Calculated properties

Task: estimate the DFT (PBEsol) result for CsAsTe2 (space group R3m).
Answer: lowest optical phonon at the zone centre (negative if imaginary) 48.89 cm⁻¹

Task: estimate the DFT (r2SCAN) result for SnAuMg2 (space group P4/mmm).
Answer: resistivity from phonons at 300 K (in the basal plane) 8.010 μΩ cm, resistivity from phonons at 300 K (along c) 11.51 μΩ cm, electron-phonon coupling constant λ 0.588 and electrons' mean free path at 300 K 9.916 nm

Task: estimate the hybrid DFT (HSE06) result for AlGa2Ir3 (space group P4/mmm) (-0.75% equibiaxial strain in (001)).
Answer: calculated band gap 0.00 eV

As measured, In2S3 (β, tetragonal, spinel type, I41/amd) has a smallest direct gap of 2.03 eV.
Q: What does TM give for In2S3 (space group C2/m)?
A: The calculated smallest direct gap is 1.218 eV.